Simulation summary

formula & symmetry & case & theory & volume [Å³ per atom] \\
\hline
tetragonal Cs2RbTlCl4 & I4/mmm, #139 & -1% uniaxial strain along [001] & PET-OMAD-S (machine-learned potential) & 37.0 \\
NiAs-type MgSe & - & - & r²SCAN+D4 & 20.3 \\
rhombohedral InB4NAs4 & R3m, #160 & +2.4% biaxial strain in the (10-10) plane & GFN1-xTB (tight binding) & 13.9 \\
TiIrNiGe & I-4m2 & - & PET-OMat-S (machine-learned potential) & 13.8 \\